Computed values

Ga3AlP4 [P-43m], Al-site Gd (Gd_Al), ordered alloy | HSE06 | distance from the Gd atom to its nearest neighbour, P (charge 0): 2.66 Å | displacement of the Gd atom from the lattice site (charge 0): 0.04 Å